Crystal; Space group; Functional; Result
potassium germanium bromide; R3c, rhombohedral; r2SCAN+rVV10; "wavenumber of the lowest optical phonon at the Γ point 34 1/cm; highest Γ-point phonon frequency including LO–TO splitting 214 1/cm; average polar-mode frequency ⟨ω⟩ 69 1/cm"
potassium copper niobium selenide (KCu2NbSe4); Ama2, orthorhombic; r2SCAN+rVV10; "wavenumber of the lowest optical phonon at the Γ point 35 1/cm; highest Γ-point phonon frequency including LO–TO splitting 338 1/cm"
NdOBr; P4/nmm; r2SCAN+rVV10; "wavenumber of the lowest optical phonon at the Γ point 93 1/cm; highest Γ-point phonon frequency including LO–TO splitting 550 1/cm; minimum eigenvalue of the static dielectric tensor 10.16"
cesium aluminum sulfide (CsAlS2); C2/c, monoclinic; r2SCAN+rVV10; "wavenumber of the lowest optical phonon at the Γ point 43 1/cm; highest Γ-point phonon frequency including LO–TO splitting 528 1/cm"
palladium copper hydride (Pd2CuH2); I4/mmm, tetragonal; r2SCAN meta-GGA; "wavenumber of the lowest optical phonon at the Γ point 88 1/cm; highest zone-centre vibrational wavenumber excluding the longitudinal-optical (LO) shift 706 1/cm"
low kalsilite (KAlSiO4); -; r2SCAN+rVV10; "wavenumber of the lowest optical phonon at the Γ point 58 1/cm; highest Γ-point phonon frequency including LO–TO splitting 1137 1/cm"
potassium hafnium oxide (K2HfO3); Cmc2_1, orthorhombic; r2SCAN+rVV10; "wavenumber of the lowest optical phonon at the Γ point 80 1/cm; highest Γ-point phonon frequency including LO–TO splitting 763 1/cm"
alpha-GeSe; Pnma; r2SCAN+rVV10; "wavenumber of the lowest optical phonon at the Γ point 41 1/cm; highest Γ-point phonon frequency including LO–TO splitting 232 1/cm"